1. MgCdZnSe₂S (C2, No. 5): HSE06 (remark: doubtful: it includes the strain energy of another functional's geometry) energy of mixing from MgCdZnS3 and MgCdZnSe3 in the Imm2 structure 7.582 meV/atom